[GLLB-SC] Hg1 Mg2 S1 Se3 Zn1 (space group Cm, monoclinic): effective mass of electrons = 0.18 m₀